Calculated properties

Task: estimate the HSE06 hybrid DFT result for a neutral ruthenium vacancy (4-fold site) in Lu4Ru7Ge6 (space group #229) (34-atom host supercell, chemical potentials taken from the elemental phases) (remark: doubtful: it includes the strain energy of another functional's geometry).
Answer: E_form 1.92 eV

Task: estimate the r2SCAN meta-GGA result for the (110) surface of Y4RuNi3 (space group #123) (t_film = 4.7 Å).
Answer: avg. NN distance r_NN 2.624 Å, slab thickness between the outermost nuclei 2.597 Å and closest atom–atom distance 2.597 Å

Task: estimate the GGA-PBEsol result for an yttrium substitutional on barium in BaMn2Ge2 (space group #139) (substitution level 1/5).
Answer: length of lattice vector a 4.025 Å, c 11.71 Å, doped-site bond distance d_avg, averaged over the 8 nearest neighbours 3.207 Å and volumetric strain based on volume per atom -5.844 %

Task: estimate the HSE06 hybrid DFT result for a neutral carbon vacancy in KCuC2 (space group #131) (32-site supercell).
Answer: computed widest band gap in the vicinity of the Fermi level 2.502 eV, computed occupied-unoccupied gap 2.502 eV, total magnetic moment per cell 2 μ_B and maximum local spin moment 0.726 μ_B